tetragonal In2SnS (space group I-42d, tetragonal) | DFT (r2SCAN) | calculated HOMO-LUMO gap 0.000 eV
rhombohedral Ta2Cr2O11 (space group R-3m, rhombohedral), hydrogen atom occupying an oxygen lattice site (HO) (site 3 of 3), 1 out of 22 | hybrid DFT (HSE06) (remark: doubtful: it includes the strain energy of another functional's geometry) | ΔE_sub 2.44 eV
Sc4Ni2GaGe4 (space group C2/m), (110) surface, 7.6 Å film | DFT (r2SCAN) | work function 3.36 eV
Ti12In3Sn (space group Pmmm), Cd substituting for In (site 1 of 2), 1 in 6 | DFT (LDA) | density of states within about 0.4 eV of the Fermi energy 1.444 states/eV per atom
orthorhombic tellurium(010) (space group P2_12_12_1, orthorhombic), thickness t = 8.5 Å | DFT (r2SCAN) | CBM depth below vacuum 4.06 eV; vs measured: Te (P3121): electron affinity 4.44 eV (298 K)
tetragonal VWCr2 (space group P4/mmm, tetragonal), niobium atom occupying a tungsten lattice site (Nb_W), 1 out of 8 | optB86b-vdW | density of states within about 0.4 eV of the Fermi energy 0.668 states/eV per atom
orthorhombic ScMoB2(010) (space group Amm2, orthorhombic), thickness t = 9.7 Å | rev-vdW-DF2 (remark: doubtful: it includes the strain energy of another functional's geometry) | surface energy σ 3.35 J m-2
Y5Ir2O12 (space group C2/m) | DFT-PBEsol | cell parameter a 12.21 Å | b-axis length 5.954 Å | cell length c 7.114 Å | density 6.857 g/cc | mean nearest-neighbour (NN) spacing 2.112 Å | conventional-cell β 107.0 deg